Simulation summary

DFT-r2SCAN predicts that LaLuV₂O₈ [I4̄m2] (remark: without LO-TO splitting) has a highest Γ-point phonon frequency of 915 1/cm.